rev-vdW-DF2//r2SCAN+rVV10 run on W (110), bare, reaction MoCl5 → MoCl5* (between the inhibitors) at a full inhibitor layer of FC6H4NH2 (bound by FC6H4NH2 → C6H5NF* + ½ H2; 2.7 per nm²), cell footprint 1.48 nm² (remark: not checked against measurements; the inhibitors move aside, over an unknown barrier; the top may be a constrained point on the way into the layer) finished: transition-state energy (relative to the separated reactants) = 0.37 eV
ωB97M-V//r2SCAN+rVV10 run on amorphous HfO2 film surface with an areal OH density of 6.7/nm², reaction O-H* + Hf(NMe2)4 → O-Hf(NMe2)3* + HNMe2 (Hf(NMe2)4 = tetrakis(dimethylamido)hafnium) at a full inhibitor layer of butyl(dimethylamino)dimethylsilane (bound by SiMe2(nBu)(NMe2) + H* → SiC6H15* + C2H7N; 2.5 per nm²), less one molecule per cell,, cell footprint 1.19 nm² (remark: not checked against measurements; one patch of a glass that a learned potential made) finished: transition-state energy (relative to the separated reactants) = -0.76 eV, activation barrier (from the adsorbed state) = 0.09 eV, shift of the transition-state energy by the inhibitor (inhibited less uninhibited surface, each at its best site) = 1.37 eV, reaction energy (from the separated reactants to the adsorbed products) = -1.71 eV, reaction energy (from the separated reactants to the separated products) = -1.34 eV